First-principles data

crystal & space group & method & G-modulus [GPa] & modulus of elasticity in tension [GPa] \\
\hline
CuGeAsSe & Pca2$_{1}$ & r2SCAN meta-GGA & 35 & 90 \\